Computed values

Crystal & Symmetry & Method & Result \\
\hline
W$_{3}$Si$_{8}$N$_{14}$ & P$\bar{6}$m2 & HSE06 hybrid DFT & computed minimum direct band gap 2.00 eV; computed band gap with SOC 1.40 eV \\
Mo$_{3}$Rh$_{2}$O$_{12}$ & C2/c & r2SCAN+U & shear modulus 28 GPa; Young's modulus E 65 GPa \\